Simulation summary

Q: What does RPBE//rev-vdW-DF2 give for CH2C(C)CH adsorbed on Mo(111) (remark: the same calculation in rev-vdW-DF2 missed its lab check)?
A: The formation energy (against CH4(g) and H2(g)) is 4.53 eV.

Task: estimate the r2SCAN+rVV10//rev-vdW-DF2 result for CH₃C(C)CHC(C)C adsorbed on the Ru(0001) surface (remark: the same calculation in rev-vdW-DF2 missed its lab check).
Answer: formation energy (against CH4(g) and H2(g)) 7.57 eV